Simulation summary

## monoclinic HfO2 in P21/c, Sr-on-Hf substitution complexed with a Nb-on-Hf substitution, charge 0, spin 1/2, about C1 symmetry, nucleus: Nb with 7 O at 1.83 to 2.27 Å, part of the defect, 3.87 Å from the atom with the most spin
hybrid DFT (HSE06) results
remark: not checked against measurements; this charge is never the stable one
⁹³Nb quadrupole coupling constant e²Qq/h: 84.6 MHz
η_Q: 0.83